Task: estimate the r2SCAN on r2SCAN+rVV10 geometries result for a surface Hf atom (bonded to 5 O and N, and to O of the adsorbate; 1.2 Å below the adsorbate-free surface's top heavy atom; one of 2 alike) beside reacted HCOOH (split into CHO2 (on Hf) and H (on N)) on aminated monoclinic HfO2(001), with 3.8 bridging NH2 and 3.8 bridging OH per nm² (coverage 0.95 per nm²) (remark: the surface is metastable, as it has a lower form; other products may be lower).
Answer: net Bader charge of the hafnium atom in the ground state 2.62 e, QTAIM charge of Hf in the presence of the core hole, including the hole's charge 2.76 e and full span of initial-state Hf 4f7/2 XPS shifts within the set of like atoms (highest − lowest) 0.20 eV